DFT results

According to DFT-r2SCAN, TiSiC2 (R3m) (remark: without LO-TO splitting) has a maximum zone-center phonon frequency (no LO-TO splitting) of 767 cm^-1.
At the DFT (LDA) level, NbReMo2S8 (P-6m2) shows a N(E) within ~0.4 eV of EF of 0.402 states/eV per atom.
At the DFT-PBE level, a 2D sheet of Pb3Ge5S3Se5 (constrained to the Sn3Ge5S3Se5 lattice) shows a CBM effective mass of 0.59 m_e.
At the DFT (LDA) level, spinel HgAl2S4 (constrained to the HgCr2S4 lattice) shows a theoretical band gap of 1.42 eV.
At the Stillinger-Weber (force field) level, Hg2Zn2SeTe3 (Pm) shows a shear modulus (VRH average) of 18.34 GPa and a Young's modulus E in the Hill approximation of 49.10 GPa.
At the DFT-PBEsol level, Hf2Zr3TiN6 (P3m1) (biaxially strained by -2.4% in the (0001) plane) shows an average volume per atom of 10.9 Å3/atom.
According to rVV10, TaSn4S10 (P-3m1) (+0.8% uniaxial strain along [1-100]) has a N(E) within ~0.4 eV of EF of 0.178 states/eV per atom, an energy relative to the unstrained structure of 0.531 meV atom⁻¹ and a uniaxial stress (+ tensile, − compressive) of 0.886 GPa.
At the DFT-PBEsol level, Mg2TaSb3O12 (Cmm2) shows a CBM effective mass of 0.40 m_e.
At the GW (G₀W₀@PBE) level, InGaAlP3 (Cm) shows a theoretical band gap of 2.19 eV.
At the PET-OMat-S+D3(BJ) (machine-learned potential) level, Cu4ClI3 (Cm) (under 0.5 GPa) shows an average volume per atom of 24.2 Å3/atom.
At the SevenNet-0 (machine-learned potential) level, 2H delafossite AgCoO2 (biaxially strained by +2.25% in the (0001) plane) shows an energy relative to the unstrained structure of 7.944 meV atom⁻¹ and a mean in-plane stress (negative in compression) of 4.426 GPa.
At the SevenNet-l3i5 (machine-learned potential) level, La3Mg (Pm-3m) shows a formation enthalpy of -0.05 eV atom⁻¹.